With PET-OMat-S (machine-learned potential), we obtain for MnFe [#123] an E_f of 0.00 eV/atom.
With vdW-DF, we obtain for ZnHfO3 [#161] an E_f of -3.02 eV/atom.
With DFT-PBEsol, we obtain for Rh4Pt3 [#44] an E_f of -0.01 eV/atom.
With DFT-r2SCAN, we obtain for Fe2Co9Pd [P3m1] (remark: doubtful: it includes the strain energy of another functional's geometry) an E_f of 0.07 eV/atom.
With DFT-HSE06, we obtain for Zr3TiSe8 [Cmmm] an E_f of -1.31 eV/atom.
Calculations on Na2ZnBr2I2 [#1] with PET-MAD-S 1.6 (machine-learned potential) (remark: doubtful: it relaxed to a cell whose proportions differ from the given one's by over 8%) yield an E_f of -1.39 eV/atom.
Calculations on ordered Mg0.75Zn0.125Cd0.125Rh [#65] with optPBE-vdW (remark: doubtful: it includes the strain energy of another functional's geometry) yield an E_f of -0.42 eV/atom.
Calculations on ordered Sr0.5Ca0.5O2 [#5] with DFT-r2SCAN yield an E_f of -2.16 eV/atom.
Calculations on PtPdNiSi3 [#6] with GAM (remark: doubtful: it includes the strain energy of another functional's geometry) yield an E_f of -0.67 eV/atom.
Calculations on BaLi4Se3 [Cmcm] with DFT-PBEsol yield an E_f of -1.44 eV/atom.
With DFT-PBEsol, we obtain for Al6N2P3As [P3m1] an E_f of -0.55 eV/atom.
With DFT-r2SCAN, we obtain for MgLaZn2In [C2] (remark: doubtful: it includes the strain energy of another functional's geometry) an E_f of -0.41 eV/atom.
Calculations on Mn5Ta [P-62m] with r2SCAN+rVV10 yield an E_f of 0.07 eV/atom.
Calculations on Mg2ZnS2Se [#36] with DFT-r2SCAN yield an E_f of -1.37 eV/atom.
Calculations on Au9AlSn2 [P4/mmm] with DFT-r2SCAN yield an E_f of -0.03 eV/atom.
With DFT-r2SCAN, we obtain for KAgHgS2 [#12] an E_f of -0.58 eV/atom.
With DFT-r2SCAN, we obtain for Ba3SrRh2O9 [#164] (remark: doubtful) an E_f of -2.05 eV/atom.
Calculations on Mn2Fe3Pt2Co [Pmm2] with SevenNet-l3i5 (machine-learned potential) yield an E_f of -0.08 eV/atom.
With PET-MAD-S 1.6 (machine-learned potential), we obtain for Mg2Ga6N [#225] an E_f of 0.19 eV/atom.
With DFT (LDA), we obtain for WInCl6 [F-43m] an E_f of -1.05 eV/atom.
Calculations on MnPtAu2 [#123] with DFT-HSE06 (remark: not the ground state; doubtful: it includes the strain energy of another functional's geometry) yield an E_f of -0.41 eV/atom.
Calculations on Ti3Ni4 [#139] with RPA@PBEsol (remark: doubtful: it includes the strain energy of another functional's geometry) yield an E_f of -0.31 eV/atom.
With PET-MAD-S 1.6 (machine-learned potential), we obtain for Sr2PtPdPb4 [#38] an E_f of -0.61 eV/atom.
Calculations on Pd6Ni2AuSn3 [#12] with BLYP (remark: doubtful: it includes the strain energy of another functional's geometry) yield an E_f of -0.13 eV/atom.
Calculations on CuP2CrSe6 [C2] with DFT (LDA) (remark: doubtful: it includes the strain energy of another functional's geometry) yield an E_f of -0.15 eV/atom.
Calculations on CdPb3S2SeTe [I4mm] with DFT-PBEsol yield an E_f of -0.44 eV/atom.
With SevenNet-l3i5 (machine-learned potential), we obtain for Ti2FePtCo2Al2 [#115] an E_f of -0.75 eV/atom.
Calculations on La3Rh2ZnGa2 [Imm2] with optB88-vdW (remark: doubtful: it includes the strain energy of another functional's geometry) yield an E_f of -0.62 eV/atom.
With PET-OMat-S (machine-learned potential), we obtain for Y2TiCoSi2 [#115] an E_f of -0.68 eV/atom.
With DFT-HSE06, we obtain for InBiV2O8 [I-4] an E_f of -2.02 eV/atom.
Calculations on RhNi6Au [#123] with DFT-PBEsol yield an E_f of 0.05 eV/atom.
Calculations on MoIr [#51] with DFT-PBEsol yield an E_f of -0.32 eV/atom.